Simulation summary

We ran PBEsol+DMFT on MoTiC (11-20) [R3m, no. 160] (slab thickness = 6.0 Å) and found that its largest lasting moment of a d shell in the paramagnet is 0.180 μB, its largest instantaneous moment of a d shell is 1.771 μB and its mass enhancement of the quasiparticles is 1.151.